Simulation summary

crystal; symmetry; system; theory; result
Ca3PtZn8; R-3m, #166; -; r2SCAN; "lattice constant a 5.380 Å; lattice constant c 25.85 Å"
LuAu3; -; (100) film, about 7 Å thick; PBEsol; "lattice constant a 5.053 Å; lattice constant b 5.954 Å; mean distance to the nearest neighbour 2.891 Å; height between the outermost atoms 4.948 Å"